Computed values

## palladium sulfide Pd16S7 (space group I-43m)
DFT-r2SCAN results
reflectance (450 nm): 38 %
reflectance (550 nm): 46 %
reflectance (633 nm): 45 %
reflectance (650 nm): 46 %

## intermetallic Ag4Al5 (space group C2/m)
DFT-r2SCAN results
states at the Fermi level per eV per atom of its element (Ag 4d): 0.074
states at the Fermi level per eV per atom of its element (Al 3p): 0.27